rev-vdW-DF2 gives AlCl3 adsorbed on Al-terminated θ-CuAl2(001) precovered with 3.8 (Cp) per nm² (1.83 nm² of surface per periodic cell) (remark: the surface itself rearranges; the search may have missed a lower arrangement of the layer) a d$_{max}$(Al-Cl) within the adsorbate of 2.16 Å.